We ran PBE on the (001) surface of Ti3Sn (space group Cmcm) (7.1 Å film) and found that its density of states within about 0.2 eV of the Fermi energy is 1.871 states/eV per atom.
We ran PBE+D3(BJ) on a freestanding sheet of HfSe$_2$Te$_2$Zr (space group P2/m, No. 10) (layer count 2) and found that its density of states within about 0.2 eV of the Fermi energy is 0.185 states/eV per atom.
We ran r2SCAN on rock-salt LaSe (space group Fm-3m) and found that its density of states within about 0.2 eV of the Fermi energy is 0.602 states/eV per atom and its ⟨v$_F$⟩ is 6.887 10⁵ m/s.
When the (111) face of α-aluminum (slab thickness = 9.2 Å) is calculated with LDA, the density of states within about 0.2 eV of the Fermi energy is 0.457 states/eV per atom.
We ran PBE+D4 on the (001) face of lautite (AsCuS) (slab thickness = 10.7 Å) and found that its density of states within about 0.2 eV of the Fermi energy is 0.422 states/eV per atom.
When the (101) surface of RhPb2 (space group I4/mcm) (4.5 Å film) is calculated with PBEsol, the density of states within about 0.2 eV of the Fermi energy is 0.843 states/eV per atom.
We ran r2SCAN on BeCo$_2$Ti (space group Fm-3m, No. 225) (remark: doubtful) and found that its density of states within about 0.2 eV of the Fermi energy is 0.113 states/eV per atom.
When Ga$_3$Ge$_2$ (space group R-3m, No. 166) is calculated with r2SCAN, the density of states within about 0.2 eV of the Fermi energy is 0.403 states/eV per atom.
We ran r²SCAN+SOC on the (100) face of O$_4$TiW (space group I-4m2, No. 119) (slab thickness = 7.8 Å) and found that its density of states within about 0.2 eV of the Fermi energy is 0.148 states/eV per atom.
We ran LDA on a (11-20) slab of CoPt (approx. thickness: 8 Å, orientation: {110} (parent cubic basis), substitution: Ir for outermost Co) and found that its density of states within about 0.2 eV of the Fermi energy is 1.460 states/eV per atom, its spin polarization near the Fermi level is -23.72 % and its highest spin magnetic moment among all atomic sites is 1.801 Bohr magnetons.
We ran RPBE on the (001) face of MnP-type nickel monosilicide (slab thickness = 11.0 Å) and found that its density of states within about 0.2 eV of the Fermi energy is 0.371 states/eV per atom.
When the (001) face of rock-salt zirconium carbide (slab thickness = 14.1 Å) is calculated with RPBE, the density of states within about 0.2 eV of the Fermi energy is 0.134 states/eV per atom.